DFT results

Task: estimate the DFT-r2SCAN result for B4NAs3 (Pmm2).
Answer: crystal density 5.049 g cm⁻³, mean nearest-neighbour distance 1.831 Å, length of lattice vector a 3.217 Å, unit-cell parameter b 6.435 Å, unit-cell edge length c 4.480 Å and d_avg (B site to first-shell neighbours) 1.865 Å